Within MACE-MPA-0 (machine-learned potential), Ag3 Ga2 In1 O6 (space group C2/m) is found to have a formation energy of -1.30 eV/atom.
Within BEEF-vdW, Ag1 Cs1 K1 Sb1 (space group P21/m) is found to have a formation energy of -0.42 eV/atom.
V3Ru2Ir (space group C2/m) was studied in HSE06, where its formation energy equals -0.38 eV/atom.
Within r2SCAN, C2 La5 Si1 Sn1 Y1 (space group Immm) is found to have a formation energy of -0.53 eV/atom.
Within PBEsol, Ge1 O6 Ti2 (space group P-31m) is found to have a formation energy of -2.59 eV/atom.
Within r²SCAN+D3(BJ)-ATM, Na2 Se4 Ta1 Tl1 (space group I-42m) is found to have a formation energy of -1.01 eV/atom.
Within MS1, Al1 N1 O2 Zn2 (space group Cmc21) is found to have a formation energy of -1.52 eV/atom.
Nb3Ru (space group Pm-3n) was studied in r2SCAN, where its formation energy equals -0.25 eV/atom.